Simulation summary

r2SCAN on HSE06 geometries gives the Si(Al)-Si(Al) associate in alpha-alumina [R-3c] (charge -1, spin 1/2, about C3 symmetry, nucleus: Al with 6 O at 1.84 to 2.01 Å, 4.37 Å from the atom with the most spin, mean of 3 alike) (remark: this charge is never the stable one; the isotropic part lacks core polarization) an a_iso(²⁷Al) of 8.76 MHz and a b(²⁷Al) = (A_∥ − A_iso)/2 of 0.67 MHz.